DFT results

tetragonal HgO₅Pb₄ (I4/m)
functional: MS-PBEl
remark: doubtful: it includes the strain energy of another functional's geometry
formation energy: -0.65 eV/atom

SnZnS2 (P3m1)
functional: HSE06+D3(BJ)
volume: 22.8 Å³/atom

rhombohedral Ge₇S₆Te (R-3m)
functional: DFT (r2SCAN)
remark: doubtful: the gap is so narrow that the bands may be crossed or inverted
calculated band gap: 0.03 eV

tetragonal AlNaSe₂ (I-42d)
functional: DFT (PBEsol)
elastic Debye temperature: 163.3 K